formula; space group; functional; remark; energy of mixing from Cs2CdGeO4 and Cs2CdGeS4 in the I-4 structure [meV/atom]
Cs2CdGeS3O; P1, No. 1; hybrid DFT (HSE06); doubtful: the cell and its end members may not have kept one structure; 5.361